CHGNet 0.3.0 (machine-learned potential) gives Cd3HgSb4As4 (space group R3m) (+4.5% biaxial strain in the (0001) plane) (remark: doubtful: it relaxed to a cell whose proportions differ from the given one's by over 8%; without LO-TO splitting) a highest zone-center phonon of 146 cm-1. SevenNet-l3i5 (machine-learned potential) gives BaAgZnAs₂ (space group No. 119) (remark: without LO-TO splitting) a highest zone-center phonon of 173 cm-1.